one Pd atom on free-standing monolayer 1H-MoS2 with a vacancy of one Mo and three of its S neighbours (cut from the upper face) (at the transition state for passing through) was studied in r2SCAN+rVV10, where its height above the sheet's mid-plane equals -1.25 Å, its Bader charge of Pd equals 0.11 e, its Hirshfeld moment of Pd equals 0.04 μB, its net spin moment equals 0 μB, its shortest Pd-S distance equals 2.28 Å and its shortest Pd-Mo distance equals 2.64 Å.

one Mn atom on free-standing monolayer 1H-WSe2 with one W vacancy (where it lands from below) was studied in r2SCAN+rVV10 (remark: this method missed its lab check), where its height above the sheet's mid-plane equals -0.07 Å.

Sb adatom on a free-standing GaS monolayer containing a single top-layer S vacancy (at the saddle point for penetration through the sheet) was studied in r2SCAN+rVV10, where its height above the sheet's mid-plane equals -2.39 Å, its Bader charge of Sb equals 0.04 e, its Hirshfeld moment of Sb equals 0.07 μB, its net spin moment equals 1 μB, its shortest Sb-S distance equals 2.42 Å and its shortest Sb-Ga distance equals 2.51 Å.

Within r2SCAN+rVV10, one iron atom on free-standing monolayer 1H-MoTe2 with oxygen in place of one tellurium of the upper face (at the saddle point for penetration through the sheet) is found to have a height above the sheet's mid-plane of -1.47 Å, a Bader charge of Fe of 0.24 e, a Hirshfeld moment of Fe of 2.11 μB, a net spin moment of 2 μB, a shortest Fe-Mo distance of 2.12 Å and a shortest Fe-Te distance of 2.42 Å.

one nickel atom on an unsupported 1T-phase HfS2 monolayer with one sulfur vacancy on the upper side (adatom site after deposition from below) was studied in r2SCAN+rVV10 (remark: this method missed its lab check), where its height above the sheet's mid-plane equals -1.30 Å.

one Zn atom on free-standing monolayer GaS with one S vacancy in the upper face (at its deepest site) was studied in r2SCAN+rVV10 (remark: a lower state that displaces an atom of the sheet isn't counted), where its height above the sheet's mid-plane equals -1.41 Å, its Bader charge of Zn equals 0.79 e, its Hirshfeld moment of Zn equals 0.00 μB, its net spin moment equals 0 μB, its shortest Zn-S distance equals 2.28 Å and its shortest Zn-Ga distance equals 2.60 Å.

single Cr atom on suspended single-layer 1H-WS2 with one V_S in the top face (adatom site after deposition from below) was studied in r2SCAN+rVV10 (remark: this method missed its lab check), where its height above the sheet's mid-plane equals -3.05 Å.

one Cr atom on free-standing monolayer GaSe with one Se vacancy in the upper face (where it lands from below) was studied in r2SCAN+rVV10 (remark: this method missed its lab check), where its height above the sheet's mid-plane equals -3.83 Å.

Within r2SCAN+rVV10, single K atom on a suspended 1T-PtSe2 monolayer containing a single Pt vacancy (adsorbed from above) (remark: this method missed its lab check) is found to have a height above the sheet's mid-plane of 3.59 Å.

Within r2SCAN+rVV10, single Mo atom on a suspended 1T-PtSe2 monolayer containing a single Pt vacancy (adatom site after deposition from below) (remark: this method missed its lab check) is found to have a height above the sheet's mid-plane of 0.08 Å.

Within r2SCAN+rVV10, single Rh atom on suspended single-layer 1H-WS2 with one V_S in the top face (adsorbed from above) (remark: this method missed its lab check) is found to have a height above the sheet's mid-plane of 1.89 Å.

Na adatom on a free-standing GaS monolayer containing a single top-layer S vacancy (adatom site after deposition from below) was studied in r2SCAN+rVV10 (remark: this method missed its lab check), where its height above the sheet's mid-plane equals -4.19 Å.

one molybdenum atom on free-standing monolayer 1H-WSe2 with oxygen in place of one selenium of the upper face (at the saddle point for penetration through the sheet) was studied in r2SCAN+rVV10, where its height above the sheet's mid-plane equals -2.48 Å, its Bader charge of Mo equals 0.67 e, its Hirshfeld moment of Mo equals 1.65 μB, its net spin moment equals 2 μB, its shortest Mo-Se distance equals 2.38 Å and its shortest Mo-W distance equals 2.55 Å.

Within r2SCAN+rVV10, one sodium atom on free-standing monolayer 1H-WS2 with oxygen in place of one sulfur of the upper face (adatom site after deposition from below) (remark: this method missed its lab check) is found to have a height above the sheet's mid-plane of -3.61 Å.

Within r2SCAN+rVV10, one Rh atom on free-standing monolayer h-BN with a single N vacancy (at the transition state for passing through) is found to have a height above the sheet's mid-plane of -0.32 Å, a Bader charge of Rh of -1.39 e, a Hirshfeld moment of Rh of 0.00 μB, a net spin moment of 0 μB, a shortest Rh-B distance of 1.82 Å and a deformation energy of the sheet of 3.88 eV.

one nickel atom on an unsupported 1T-phase PtSe2 monolayer with one selenium vacancy on the upper side (adsorbed from above) was studied in r2SCAN+rVV10 (remark: this method missed its lab check), where its height above the sheet's mid-plane equals 1.17 Å.